At the optB88-vdW//PBE0-D3(BJ) level, the gas-phase reaction SiI2(CH3)2 → SiI2CH2 + CH4 (remark: not checked against measurements) shows a reaction enthalpy at 298 K of 216.7 kJ/mol.